Calculated properties

At the HSE06 level, vanadium on the Ta site in tantalum(V) nitride [Cmcm] (8f position, CN = 6 (N), average neighbour distance 2.09 Å) shows a nearest-neighbor V-N distance (charge state -2) of 2.01 Å and a Δr(V) from the lattice site, q = -2 of 0.07 Å.